Computed values

InGaZnO4 in the amorphous state, In atom (neighbours O at 2.00, 2.06, 2.17, 2.18 and 2.24 Å; nearest metal Zn at 3.09 Å; 4.73 Å from the defect) at an O vacancy holding two H (charge +1; as H2; the missing O was bonded to 2 In and 1 Ga; nearest metals In at 2.1 Å, Ga at 2.3 Å, In at 3.0 Å, Ga at 3.7 Å and Ga at 3.8 Å) / HSE06 on r²SCAN geometries (remark: not checked against measurements; a learned potential made the glass; it may ionize in a larger cell; this method's Ga and In couplings were 30 to 70% too small in two measured radicals; the isotropic part lacks core polarization; this form is never the stable one in HSE06) / isotropic part of the ¹¹⁵In hyperfine tensor: 155 MHz / principal value of A(¹¹⁵In) with the smallest magnitude: 154 MHz / ¹¹⁵In A-tensor principal value (middle by absolute value): 155 MHz / principal hyperfine parameter Aii of ¹¹⁵In (largest in magnitude): 157 MHz